DFT results

Task: estimate the AM05 result for InGe (indium germanide) [P4/mmm, tetragonal] (remark: doubtful: it relaxed to a cell whose proportions differ from the given one's by over 8%).
Answer: D(E) averaged from about 0.4 eV below to about 0.4 eV above E_F 0.469 states/eV per atom and alloy formation energy referenced to the I4/mmm phases of indium and germanium 45.57 meV/atom

Task: estimate the optPBE-vdW result for a neutral Al vacancy defect (site 5 of 5) in intermetallic Ti₃Ru₈Al₅ [I4mm, tetragonal] (32-atom cell).
Answer: D(E) averaged from about 0.4 eV below to about 0.4 eV above E_F 0.794 states/eV per atom

Q: What does DFT-PBEsol give for a film, in (010) orientation, of intermetallic AgAuCuSn (about 9 Å thick (on the ordered crystal's own axes), with In for the outermost Ag)?
A: The D(E) averaged from about 0.2 eV below to about 0.2 eV above E_F is 0.371 states/eV per atom.

Task: estimate the PET-OMat-S (machine-learned potential) result for Mo on the Ru site in intermetallic Ti₄RuNi₃ [P4/mmm, tetragonal] (1 in 4).
Answer: ΔE_sub 0.72 eV